Calculated properties

| Crystal | System | Method | Remark | Result |
|---|---|---|---|---|
| strontium and tungsten co-doped ZrO2, monoclinic P21/c polymorph, 3.12% and 3.12% of cation sites respectively | zero stress, one Zr30SrWO64 special quasirandom structure (SQS) | DFT (PBEsol) | - | average clamped static dielectric constant 21.5; smallest principal value of εr^S (static) 17.4; intermediate principal static dielectric constant at constant strain 22.6; maximum principal static dielectric constant, strain-clamped 24.6 |
| anatase cell of 8 TiO2 units with 1 Bi and 1 Ta occupying Ti positions | stress-free P1 cell, most stable atomic arrangement found, axes from the ideal anatase lattice (a ≤ b), evaluated for a single domain at 0 K with strain clamped | DFT-LDA | the same calculation in r2SCAN+rVV10 missed its lab check; the cell is polar, so this may be a frozen ferroelectric's response | ⟨εs⟩ 64.5; zero-frequency relative permittivity along a 45.1; static relative permittivity along the b axis 121; static dielectric constant along c 27.3 |
| rutile TiO2 with 2 Y for Ti and 2 interstitial Li in 8 formula units | lowest arrangement found, stress-free, space group Ima2, the ideal rutile cell's axes a ≤ b, single domain at 0 K and fixed strain | DFT (PBEsol) | the same calculation in r2SCAN+rVV10 missed its lab check; functionals disagree over twofold along one direction; functionals disagree on how polar it is; the cell is polar, so this may be a frozen ferroelectric's response; undoped rutile TiO2 comes out much too soft | ⟨εs⟩ 41.4; zero-frequency relative permittivity along a 37.0; static relative permittivity along the b axis 37.0; static dielectric constant along c 50.0 |
| polar orthorhombic ZrO2 whose cation sites are 12.5% La and 6.25% Si, with 3.12% of the O sites vacant to compensate | zero stress, one Zr26La4Si2O62 special quasirandom structure (SQS) | r2SCAN+rVV10 | the polar phase is strongly distorted; linear only in small fields | average clamped static dielectric constant 28.0; static relative permittivity εr along the long axis a at constant strain 22.3; static dielectric constant along b at fixed strain 27.7; clamped static relative permittivity along the polar axis c 33.9 |
| P42/nmc tetragonal ZrO2:(Al,F), Al on 3.12% of cation sites, F on 1.56% of anion sites | zero stress, one Zr31AlO63F special quasirandom structure (SQS) | HSE06 hybrid DFT | the same calculation in r2SCAN+rVV10 missed its lab check | average clamped static dielectric constant 49.0; smallest principal value of εr^S (static) 18.8; intermediate principal static dielectric constant at constant strain 63.8; maximum principal static dielectric constant, strain-clamped 64.5 |
| polar Pca2₁ orthorhombic HfO2 | (001) film, biaxial in-plane strain of -3% | DFT (PBEsol) | not checked against measurements | average clamped static dielectric constant 20.2; κ along the surface normal of the film (static, fixed strain) 21.1; mean electronic dielectric constant 5.17; static relative permittivity εr along the long axis a at constant strain 18.0; static dielectric constant along b at fixed strain 21.5; clamped static relative permittivity along the polar axis c 21.1 |
| Al-doped SrHfO3 perovskite with 1 Al on Hf sites and 1 interstitial hydrogen per 8 f.u. | lowest-energy configuration found, zero stress, space group P1, pseudocubic axes a ≤ b ≤ c, single-domain response at 0 K and constant strain | r2SCAN+rVV10 with PBEsol's Born charges and ε∞ | this method missed its lab check | ⟨εs⟩ 27.9; zero-frequency relative permittivity along a 27.0; static relative permittivity along the b axis 27.6; static dielectric constant along c 29.3 |
| monoclinic P21/c phase of ZrO2 with 12.5% of its cations replaced by cerium atoms grouped on neighbouring sites | relaxed lattice, Zr28Ce4O64 simulation cell | DFT (PBEsol) | - | average clamped static dielectric constant 22.4; smallest principal value of εr^S (static) 19.0; intermediate principal static dielectric constant at constant strain 23.0; maximum principal static dielectric constant, strain-clamped 25.3 |
| tetragonal (P42/nmc) Hf0.5Zr0.5O2 with Sc on 6.25% of the cation sites and compensating vacancies on 1.56% of the O sites | clamped to the polar phase's (001) plane at -3% biaxial strain, in its own lowest orientation, one quasi-random Hf15Zr15Sc2O63 cell | DFT (PBEsol) | the same calculation in r2SCAN+rVV10 missed its lab check | average clamped static dielectric constant 43.3; static εr normal to the film (constant strain, C4 axis along the film normal) 19.7; smallest principal value of εr^S (static) 19.7; intermediate principal static dielectric constant at constant strain 48.6; maximum principal static dielectric constant, strain-clamped 61.6 |
| W/N co-substituted anatase TiO2 with 1 W on the Ti sublattice and 2 N on the O sublattice per 8 f.u. | lowest-energy configuration found, relaxed at zero stress, space group Cm, ideal anatase axes a ≤ b, single domain, clamped, 0 K | DFT (PBEsol) | the same calculation in r2SCAN+rVV10 missed its lab check | ⟨εs⟩ 49.3; zero-frequency relative permittivity along a 55.7; static relative permittivity along the b axis 62.3; static dielectric constant along c 29.8 |
| rutile TiO2 with 1 Ti replaced by Sn in a supercell of 8 formula units | (001) film at -2% biaxial strain, space group Immm, the ideal rutile cell's axes a ≤ b, single domain at 0 K and fixed strain | r2SCAN+rVV10 with PBEsol's Born charges and ε∞ | this method missed its lab check; functionals disagree over twofold along one direction; functionals give different space groups; undoped rutile TiO2 comes out much too soft | ⟨εs⟩ 391; zero-frequency dielectric constant for E ⊥ film plane 216; zero-frequency relative permittivity along a 479; static relative permittivity along the b axis 479; static dielectric constant along c 216 |
| P42/nmc-phase Hf0.5Zr0.5O2 with 6.25% Ge cation substitution and uncompensated vacancies on 3.12% of the O sites | zero stress, one Hf15Zr15Ge2O62 special quasirandom structure (SQS) | HSE06 hybrid DFT | the same calculation in r2SCAN+rVV10 missed its lab check; the tetragonal cell is distorted, and is tetragonal only on average; the cell is held, and may deform if free | average clamped static dielectric constant 33.9; smallest principal value of εr^S (static) 18.9; intermediate principal static dielectric constant at constant strain 31.9; maximum principal static dielectric constant, strain-clamped 50.9 |
| layered Ruddlesden-Popper perovskite Sr2TiO4 | single-domain (001) film, +0.5% epitaxial strain, I4/mmm phase, parent Ruddlesden-Popper axes a ≤ b, T = 0 K, fixed strain | DFT-LDA | the same calculation in r2SCAN+rVV10 missed its lab check | ⟨εs⟩ 61.6; zero-frequency dielectric constant for E ⊥ film plane 18.0; zero-frequency relative permittivity along a 83.4; static relative permittivity along the b axis 83.4; static dielectric constant along c 18.0 |
| rutile TiO2 with 7 Ti replaced by Sn in a supercell of 8 formula units | one quasi-random cell, stress-free, space group Immm, the ideal rutile cell's axes a ≤ b, single domain at 0 K and fixed strain | DFT (PBEsol) | the same calculation in r2SCAN+rVV10 missed its lab check; undoped rutile TiO2 comes out much too soft | ⟨εs⟩ 17.5; zero-frequency relative permittivity along a 19.1; static relative permittivity along the b axis 19.1; static dielectric constant along c 14.5 |
| rutile TiO2 with 2 Ti replaced by Al and 1 oxygen vacancy in a supercell of 16 formula units | epitaxial (101) film at +2% biaxial strain, lowest in energy of the configurations tested, P1, referred to ideal rutile axes, mechanically clamped monodomain at 0 K | DFT-LDA | the same calculation in r2SCAN+rVV10 missed its lab check; the rutile cell can't hold a distortion that may lower it; for one orientation of the dopants; the cell is polar, so this may be a frozen ferroelectric's response; undoped rutile TiO2 comes out much too soft | ⟨εs⟩ 135; zero-frequency dielectric constant for E ⊥ film plane 176; zero-frequency relative permittivity along a 92.2; static relative permittivity along the b axis 99.3; static dielectric constant along c 213 |
| Ca/Nb co-doped tetragonal HfO2 (P42/nmc) with 3.12% Ca and 6.25% Nb on the cation sites | zero stress, one Hf29Nb2CaO64 special quasirandom structure (SQS) | r2SCAN+rVV10 | this method missed its lab check; the tetragonal cell is distorted, and is tetragonal only on average | average clamped static dielectric constant 28.5; smallest principal value of εr^S (static) 22.4; intermediate principal static dielectric constant at constant strain 30.5; maximum principal static dielectric constant, strain-clamped 32.7 |